Computed values

Ni3Zn4 (P63/m), In substituting for Zn (next to 9 Ni and 3 Zn), 1 in 16 / r2SCAN / energy of substitution 0.32 eV
In₂NbTa₂Se₆ (C2) / HSE06 / density of states N(E) averaged over approximately EF ± 0.4 eV 0.254 states/eV per atom
Rb4KF5 (I4/mmm), (100) surface, 7.9 Å film / PBEsol / EA 0.86 eV
Cu₄YCa₂Ge₄ (C2/m), substitutional La on the Ca site, substitution level 1/6 / PBEsol / energy of substitution -0.52 eV
Pd₃Sc₂Y (1 1 0) surface (P4/mmm), 4.7 Å thin film / HSE06 (remark: doubtful: it includes the strain energy of another functional's geometry) / surface formation energy 1.10 J/m^2
VHfO₄ (P2/c) / HSE06 / calculated energy gap 2.43 eV
Fe₂Zn₁₃S₆Se₉ (P1), distant pair / PBEsol (remark: doubtful) / calculated max. energy gap near EF 0.456 eV
CrIr (P-6m2), Rh substituting for Ir, 1 in 18 / HSEsol / density of states N(E) averaged over approximately EF ± 0.4 eV 0.654 states/eV per atom
Hf₄In₂ScN₇ (C2/m), neutral In vacancy, 28-atom supercell, referenced to the pure elements / HSE06 (remark: doubtful: it includes the strain energy of another functional's geometry) / E_form -2.34 eV
Pb2CdSeTe2 (Imm2) / vdW-DF2 (remark: doubtful: it includes the strain energy of another functional's geometry) / formation enthalpy -0.37 eV atom⁻¹
Ti2MnRh2AuGa2 (P-4m2) / r2SCAN / calculated energy gap 0.00 eV
SrRuGe3 (I4mm), (100) surface, 13.3 Å film / MACE-MPA-0 (machine-learned potential) / surface formation energy 0.81 J/m^2
TlScGeCl₆ (112̄0) surface (P312), 10.0 Å thin film / HSE06 / EA 2.96 eV
HfSe₅ (Cmcm), sheet, thickness of 2 layers / SCAN / work function φ 5.09 eV
Sr2Ga3Al (P-6m2), Si substituting for Ga (site 2 of 3), 1 in 12 / r2SCAN / cell length a 4.326 angstrom / length of lattice vector c 9.620 angstrom / ⟨dNN⟩ (dopant site, 3-fold coordination) 2.497 angstrom / per-atom volume change ΔV/V0 -0.926 %
RbCsTe₃ (Cmc2₁) / PBEsol (remark: doubtful) / orientationally averaged effective hole mass (harmonic average) 0.521 m_0